DFT results

Crystal	Space group	System	Functional	Result
CsVP2S7	C2	-	DFT (r2SCAN)	P a-axis RMS displacement at 298 K 0.103 Å; u_rms(P) along b at 298 K 0.114 Å; rms vibrational amplitude of phosphorus in the c direction at 298 K 0.146 Å; S a-axis RMS displacement at 298 K 0.135 Å; u_rms(S) along b at 298 K 0.140 Å; rms vibrational amplitude of sulfur in the c direction at 298 K 0.162 Å
InAsS	P2_1/m, monoclinic	-	r2SCAN+rVV10	F_vib including zero-point energy at 200 K 2 meV/atom
La2PtSi2	C2/m, monoclinic	-	DFT (r2SCAN)	electric field gradient V_zz at Pt 9.05 ×10²¹ V/m²; EFG asymmetry (Pt) 0.97
TaRuIrPt	Pmmm, orthorhombic	193Ir Mössbauer effect	DFT (r2SCAN)	Ir quadrupole splitting 0.98 mm/s; electric field gradient V_zz at Ir 6.17 ×10²¹ V/m²; EFG asymmetry (Ir) 0.39
Ni2RhPt8	P-1, triclinic	-	DFT (r2SCAN)	EFG asymmetry (Rh) 0.50
CrIr	Cmmm, orthorhombic	193Ir Mössbauer effect	DFT (r2SCAN)	Ir quadrupole splitting 1.31 mm/s; electric field gradient V_zz at Ir 8.02 ×10²¹ V/m²; EFG asymmetry (Ir) 0.59
Mn4Pd15Au	P4/mmm, tetragonal	197Au Mössbauer effect	DFT (r2SCAN)	Au quadrupole splitting 0.18 mm/s; electric field gradient V_zz at Au 1.70 ×10²¹ V/m²; EFG asymmetry (Au) 0.00
ScTaMn4	R3m	-	DFT (r2SCAN)	K_0 80 GPa
Ba5Zn4	C2/m, monoclinic	-	DFT (r2SCAN)	volume per atom 36 Å³/atom
Ca2LaNi8Pt	R-3m, rhombohedral	-	DFT (r2SCAN)	electric field gradient V_zz at Pt -31.0 ×10²¹ V/m²; EFG asymmetry (Pt) 0.00
SrCrSi4O10	P4/ncc, tetragonal	temperature: 300 K	r2SCAN+U	τ_median of heat carriers along the axis of smallest κ 2.0 ps
Co3Ir	P-6m2, hexagonal	-	DFT (r2SCAN)	electric field gradient V_zz at Ir 2.48 ×10²¹ V/m²; EFG asymmetry (Ir) 0.00; magnitude of the Ir quadrupole coupling constant 48.9 MHz; highest nuclear quadrupole resonance frequency of iridium 24.5 MHz